First-principles data

Crystal; Symmetry; System; Theory; Remark; Result; lab value
Ge2SbTe4; C2/m; (110) face, 7.8 Å thick film; r²SCAN; -; surface energy 0.19 J/m2; -
MgSiO3 perovskite; -; substitutional bismuth impurity at the magnesium site, substituted fraction x = 1/8; HSE06; -; "calculated widest gap near the Fermi level 4.314 eV; calculated gap between filled and empty levels 1.324 eV; net spin moment of the cell 1 μB"; undoped MgSiO3 (enstatite, Pbca): band gap 8.8 eV (300 K, normal-incidence specular reflectance)
TiPbO3; C2/m; -; LDA; doubtful: it includes the strain energy of another functional's geometry; energy of formation -2.52 eV/atom; TiPbO3 (P4mm): formation enthalpy -1195 kJ/mol (298 K)
Al4CO4; Cmc21; Au substituting for Al (site 3 of 3), 1 in 24; PBEsol; -; "calculated widest gap near the Fermi level 2.703 eV; calculated gap between filled and empty levels 0.571 eV"; -
Ir6Hf5Mg; Immm; (001) face, 19.6 Å thick film; rev-vdW-DF2; -; calculated band gap 0.00 eV; -
Bi2AuPd3Sb6; R-3; neutral gold antisite on the bismuth site, 48-atom supercell, referenced to the pure elements; SCAN+rVV10; doubtful: it includes the strain energy of another functional's geometry; defect formation energy 0.89 eV; -
MgS; P4_2/mnm; -; HSE06; -; calculated band gap 4.52 eV; -
AuCo2Sc4; -; (0001) slab, film thickness ~14 Å, plane indexed on the ordered lattice, Y replacing the outermost Sc atoms; HSE06; -; work function 2.32 eV; -